Calculated properties

We ran rev-vdW-DF2 on the band of the Si-Cl stretch of Cl bonded to Si (mixed with the Si-Si stretch of Si bonded to three Cl and Si; the higher in wavenumber of 2 such; one mode per cell) at the reacting site after the step O-Si(SiCl3)Cl2* + H2O → O-Si(SiCl3)Cl(OH)* + HCl (earlier: Si2Cl6 binds at O-H and loses Cl as HCl; SiCl3 = trichlorosilyl) on amorphous InGaZnO4 with 6.9 OH per nm² (1.2 nm² cell) (remark: one small patch, and a learned potential made the glass; the product may have lower forms) and found that its ⟨d⟩ of the stretching bonds is 2.058 Å.
When the band of the O-H stretch of hydrogen-bonded OH bonded to Si (mixed with the O-H stretch of weakly hydrogen-bonded OH bonded to Hf and Si; one mode per cell) at the reacting site after the step O-HfCl3* + Me2NNH2 → O-HfCl2(NHNMe2)* + HCl (earlier: HfCl4 binds at O-H and loses Cl as HCl) on α-cristobalite SiO2(101) with 4.9 single silanols per nm² (1.6 nm² cell) is calculated with PBEsol (remark: the product may have lower forms), the ⟨d⟩ of the stretching bonds is 0.986 Å.
We ran rev-vdW-DF2 on the band of the Ge-H stretch of GeH bonded to three Si (one mode per cell) at the reacting site after the step O-H* + MoO2Cl2 → O-MoO2Cl* + HCl on Si₀.₅Ge₀.₅(100) with each dimer bearing OH at its Si end and H at its Ge end, on alternating sides from dimer to dimer along the row (cell covering 1.2 square nanometres) (remark: one random arrangement of the alloy; the product may have lower forms) and found that its ⟨d⟩ of the stretching bonds is 1.549 Å.
We ran r2SCAN+rVV10 on the band of the C-C stretch of CH3 bonded to C (mixed with the rock of CH3 bonded to C; the higher in wavenumber of 2 such; one mode per cell) at the reacting site after the step N-H* + Hf(NEtMe)4 → N-Hf(NEtMe)3* + HNEtMe on Si(100)-(2×1) surface made up of H–Si–Si–NH₂ dimers with all NH₂ groups on one side of the row (cell covering 1.2 square nanometres) (remark: the product may have lower forms) and found that its ⟨d⟩ of the stretching bonds is 1.529 Å, its interatomic force constant along the bond axis, from the Cartesian Hessian is 16.7 eV/Å² and its contribution of the assigned motion to the band is 33 %.
When the band of the O-H stretch of OH bonded to two Hf (2 modes per cell) at the reacting site before the step O-H* + MoO2Cl2 → O-MoO2Cl* + HCl on amorphous HfO₂ with 6.7 OH/nm² (cell covering 1.2 square nanometres) is calculated with PBEsol (remark: one small patch, and a learned potential made the glass), the ⟨d⟩ of the stretching bonds is 0.972 Å.
When the band of the free N-H stretch of hydrogen-bonded NH2 bonded to Si (the lower in wavenumber of 2 such; one mode per cell) at the reacting site after the step N-HfCl(NH2)2* + NH3 → N-Hf(NH2)3* + HCl (earlier: HfCl4 binds at N-H and loses Cl as HCl, then NH3 replaces the grafted group's Cl with NH2, releasing HCl (twice)) on (0001)-oriented β-Si₃N₄ with 6.0 NH₂ and 6.0 NH surface species per nm² (cell covering 1.5 square nanometres) is calculated with r2SCAN+rVV10 (remark: the product may have lower forms), the ⟨d⟩ of the stretching bonds is 1.015 Å and the interatomic force constant along the bond axis, from the Cartesian Hessian is 40.6 eV/Å².
When the band of the symmetric Al-O stretch of OH bonded to two Al and Hf (mixed with the symmetric Hf-O stretch of OH bonded to Hf; one mode per cell) at the reacting site before the step O-H* + O-Hf(OH)3* → (O)2Hf(OH)2* + H2O (earlier: HfCl4 binds at O-H and loses Cl as HCl, then H2O replaces the grafted group's Cl with OH, releasing HCl (three times)) on OH-terminated α-Al₂O₃(0001) with 15.3 bridging OH nm⁻² (cell covering 1.4 square nanometres) is calculated with rev-vdW-DF2, the ⟨d⟩ of the stretching bonds is 1.890 Å.
When the band of the antisymmetric C-H stretch of CH3 bonded to Si (3 modes per cell) at the reacting site after the step SiMe3* → SiMe2* + Me* (earlier: SiMe3(NMe2) dissociates at its bond to NMe2) on clean (0001) surface of ruthenium (cell covering 1.0 square nanometres) is calculated with rev-vdW-DF2 (remark: the product may have lower forms), the ⟨d⟩ of the stretching bonds is 1.103 Å.
When the band of the O-H stretch of weakly hydrogen-bonded OH bonded to two Ir (one mode per cell) at the reacting site after the step Ru(EtCp)2 → C14H17Ru* + H* (Ru(EtCp)2 dissociates at a C-H bond of an ethyl's CH3) on Ir(111), with a quarter layer of O in fcc hollows (2×2) (1.0 nm² cell) is calculated with r2SCAN+rVV10 (remark: the product may have lower forms), the ⟨d⟩ of the stretching bonds is 0.972 Å, the interatomic force constant along the bond axis, from the Cartesian Hessian is 44.9 eV/Å² and the hydrogen-bonded H···C separation is 2.46 Å.
We ran r2SCAN+rVV10 on the band of the Si-Si stretch of SiH2 bonded to C and Si (mixed with the motion of the slab's own bonds; one mode per cell) at the reacting site after the step SiH3CH3(g) → SiH2CH3* + H* (at the two atoms of one dimer (bare Si and bare Si)) on clean Si₀.₂₅Ge₀.₇₅(001)(2×1) (cell covering 2.5 square nanometres) (remark: the product may have lower forms) and found that its ⟨d⟩ of the stretching bonds is 2.338 Å, its interatomic force constant along the bond axis, from the Cartesian Hessian is 9.0 eV/Å² and its contribution of the assigned motion to the band is 61 %.
When the band of the symmetric Mo-C stretch of CH2 bonded to two Mo and O (mixed with the skeletal bend at O bonded to C and two Mo; skeletal bend at Mo bonded to C and 10 Mo; one mode per cell) at the reacting site after the step OMe* → H2C=O* + H* (earlier: OMe is adsorbed alone) on bare Mo(110) (1.1 nm² cell) is calculated with r2SCAN+rVV10 (remark: the product may have lower forms), the ⟨d⟩ of the stretching bonds is 2.296 Å, the interatomic force constant along the bond axis, from the Cartesian Hessian is 4.7 eV/Å² and the contribution of the assigned motion to the band is 42 %.
When the band of the O-H stretch of hydrogen-bonded OH bonded to two Zr (one mode per cell) at the reacting site after the step O-H* + HfCl4 → O-HfCl3* + HCl on hydroxylated monoclinic ZrO2(001), with 7.5 bridging OH per nm² (1.1 nm² cell) is calculated with rev-vdW-DF2 (remark: the product may have lower forms), the ⟨d⟩ of the stretching bonds is 1.006 Å.